Computed values

| Formula | Space group | Theory | Calculated density [g/cm3] | Decomposition energy (negative if stable) [meV/atom] | Cohesive energy per atom [eV per atom] | experiment |
|---|---|---|---|---|---|---|
| orthorhombic SrZrO₃ | No. 62 | r2SCAN | 5.42 | -38 | 6.78 | density 5.52 g/cm³ (theoretical (X-ray) density, alternative report) |
| CdZn₂S₃ | No. 9 | r2SCAN | 4.40 | 10 | 3.06 | - |